Calculated properties

- hydroxylated monoclinic ZrO2(-111) surface (4.5 bridging OH/nm²), Ta atom (bonded to 5 Cl, and to O of the surface) of intact adsorbed TaCl5, coverage = 0.75/nm2: r²SCAN ΔSCF on r²SCAN+rVV10 geometries (remark: not checked against measurements; a bond of the surface opens; less sure for a transition metal in a compound) Ta 4f7/2 XPS peak shift in binding energy, referenced to Ta with 5 bonded Cl neighbours in TaCl5 vapour -2.57 eV, initial-state Ta 4f7/2 chemical shift referenced to Ta bonded to 5 Cl atoms in the free TaCl5 molecule -1.35 eV, final-state contribution to the Ta 4f7/2 core-level shift relative to Ta bonded to 5 Cl in gas-phase TaCl5 -1.22 eV
- amorphous Ta2O5 bearing 4.7 OH groups per square nanometer, surface Ta atom (bonded to 5 O, and to N of the adsorbate; 3.8 Å below the adsorbate-free surface's top heavy atom) beside intact adsorbed aniline, coverage = 0.79/nm2: HSE06 ΔSCF on r²SCAN+rVV10 geometries (remark: its lab check passed, but had no case like this; one small patch, and a learned potential made the glass; the surface is metastable, as it has a lower form; less sure for a transition metal in a compound) E_B(Ta 4f7/2) − E_B(substrate Ta 4f7/2) -0.34 eV